compound  system  method  remark  ΔHr at 298 K [eV]
the reaction Ru(dmbd)(CO)3(g) + 17 O3(g) → Ru(s) + 6 CO2(g) + 3 CO(g) + 17 O2(g) + 5 H2O(g)  dmbd: 2,3-dimethylbutadiene  ωB97M-V with measured sublimation enthalpies  this method missed its lab check  -67.48
reaction MoOCl4(g) + 3 HCOOH(g) → Mo(s) + 3 CO2(g) + 4 HCl(g) + H2O(g)  -  ωB97M(2) with measured sublimation enthalpies  the same calculation in ωB97M-V missed its lab check  -0.85